Task: estimate the r2SCAN result for Zn solute at the (20-21)[1-210] symmetrical tilt grain boundary in hcp Ru (solute on the Ru site 2.4 Å away from the interface plane, boundary area of 0.72 nm² per solute atom) (remark: this method missed its lab check).
Answer: ΔE_seg (bulk Ru substitutional reference, negative = exothermic segregation) -0.12 eV